{"formula": "Ta2VC3", "sg": "P-3m1", "case": "neutral Ta vacancy, 24-atom cell", "xc": "GGA-PBEsol", "mean density of states in a window of roughly ±0.4 eV centred on E_F [states/eV per atom]": 0.335}
{"formula": "Zr3N4", "sg": "I-43d", "case": "neutral lithium interstitial defect (Li_i), 28-atom supercell", "experimental value": "undoped Zr3N4 (phase not stated): band gap = 2.2 eV (approximate value)", "xc": "GGA-PBEsol", "calculated maximum gap around the Fermi energy [eV]": 1.240, "calculated highest occupied to lowest unoccupied eigenvalue gap [eV]": 0.000}